r2SCAN on r2SCAN+rVV10 geometries predicts that a surface Hf atom (bonded to 6 O, and to N of the adsorbate; 1.6 Å below the adsorbate-free surface's top heavy atom) beside the adsorbed product of the step O-H* + SiMe2(NMe2)2 → O-SiMe2(NMe2)* + HNMe2 on hydroxylated monoclinic HfO2(-111), with 2.3 terminal OH and 2.3 bridging OH per nm² (coverage 0.76 per nm²) (remark: the product may have lower forms) has a ground-state Bader charge of Hf of 2.66 e and a Hf Bader charge (core-hole state, incl. hole charge) of 2.77 e.